Computed values

## Au2Al, (110) film, about 10 Å thick
r²SCAN results
WF: 4.6 eV

## RuAl2 [Fddd], Nb substituting for Ru, 1 in 8
r²SCAN+rVV10 results
remark: doubtful: the moment doesn't fit the electron count, so bands are partly filled on this k-mesh
cell spin magnetic moment: 2.885 μ_B
largest atomic spin magnetic moment: 1.021 μ_B

## CoCu3 [P-6m2], (11-20) surface, 3.7 Å film
PBEsol+DMFT results
largest lasting magnetic moment of any d shell in the paramagnetic regime: 1.512 μ_B
max. d-shell μ_inst: 1.819 μ_B
quasiparticle mass enhancement: 4.571

## Pd6Ge2As(10-10) slab [No. 189], 11.9 Å thick
HSE results
WF: 4.7 eV

## Sr2Mg3GaSn4 [No. 115], point defect V_Sn (q = 0) (site 3 of 3), 30-site supercell, all Δμ = 0 relative to the elemental phases
GGA-PBEsol results
E_f: 1.1 eV

## InSb3SeTe5 [No. 160], point defect Hg_In, 1 out of 4
vdW-DF2 results
average DOS within approximately ±0.4 eV of the Fermi level: 0.259 states/eV per atom

## TiMo2NbTe8 [Pmm2]
mBEEF results
theoretical electronic band gap: 0.0 eV

## hexagonal Na3P [P63/mmc], (10-10) surface, 17.1 Å film
revTPSS results
WF: 3.0 eV

## Mn3Ga4 [R-3m], (10-11) surface, 7.1 Å film
HSE results
average DOS within approximately ±0.2 eV of the Fermi level: 0.255 states/eV per atom
spin polarisation in the vicinity of the Fermi level: -6.17 %
largest atomic spin magnetic moment: 4.188 μ_B

## Hf3Si2 [No. 127], point defect Y_Hf (6-fold site), 1 out of 18
r²SCAN results
lattice parameter a: 7.011 Å
lattice parameter c: 3.695 Å
average nearest-neighbor distance at the 6-coordinate dopant site: 2.847 Å
volumetric strain based on volume per atom: 1.570 %

## Sc3Se2S2 [C2/m]
GGA-PBEsol results
formation energy per atom: -1.9 eV per atom

## BaNi2Si [No. 194], point defect V_Si (q = 0), 32-site supercell, all Δμ = 0 relative to the elemental phases
HSE results
remark: doubtful: it includes the strain energy of another functional's geometry
E_f: 3.5 eV